Computed values

According to r²SCAN+rVV10, Ba6SbAs2P [P21/c] has an n-type DOS effective mass of 0.28 m_e, an effective conduction band density of states (300 K) of 3.7e+18 cm^-3, an energy offset of the second conduction band from the first of 0.52 eV, a hole effective mass of 2.7 m_e, a valence-band density-of-states effective mass of 2.5 m_e and a valence-band effective DOS at 300 K of 1e+20 cm^-3.
According to r²SCAN+U, NaCo2As3O10 [P-1] has an n-type DOS effective mass of 0.43 m_e, an effective conduction band density of states (300 K) of 7.1e+18 cm^-3, an E(next same-spin CB) − E(lowest CB) of 0.80 eV, a hole effective mass of 38 m_e, a valence-band density-of-states effective mass of 11 m_e and a valence-band effective DOS at 300 K of 9.3e+20 cm^-3.
According to r2SCAN meta-GGA, Li2Cu2ThSe4 [C2/m] has an n-type DOS effective mass of 1.6 m_e, an effective conduction band density of states (300 K) of 4.9e+19 cm^-3, an energy offset of the second conduction band from the first of 0.96 eV, a hole effective mass of 1.1 m_e, a valence-band density-of-states effective mass of 3.1 m_e and a valence-band effective DOS at 300 K of 1.3e+20 cm^-3.
At the r²SCAN+rVV10 level, NaLiSnAs2 [C2/m] shows an n-type DOS effective mass of 0.10 m_e, an effective conduction band density of states (300 K) of 8e+17 cm^-3, an energy offset of the second conduction band from the first of 1.40 eV, a hole effective mass of 0.58 m_e, a valence-band density-of-states effective mass of 2.6 m_e and a valence-band effective DOS at 300 K of 1e+20 cm^-3.